Calculations on ordered InAs0.4Sb0.6 [C2/m] with PBEsol yield a wavenumber of the lowest-lying optical phonon at the Brillouin zone centre (negative if imaginary) of 41.12 cm^-1.
With r²SCAN, we obtain for the (0001) surface plane of InZn3Ag3 [P6_3/m] (9.3 Å film) a specific surface energy of 0.76 J/m^2.
With r²SCAN, we obtain for the (100) surface plane of VNa2KO4 [I-42m] (8.6 Å film) a specific surface energy of 0.61 J/m^2.
With PBEsol+DMFT, we obtain for BaMoSbO6 [P312] a largest lasting magnetic moment of any d shell in the paramagnetic regime of 0.689 Bohr magnetons and a highest instantaneous on-site magnetic moment of the d electrons of 1.621 Bohr magnetons.